Computed values

Formula, Symmetry, Case, Method, Result
Pd2CaSrO6, "Amm2, no. 38", -, DD-PBE0, computed lowest direct band-gap energy E_dir 1.900 eV
C-type Lu2Si2O7, -, 8 GPa, r2SCAN, maximum first-shell O–neighbour separation r_max 1.619 angstrom; relative volume variation -4.739 %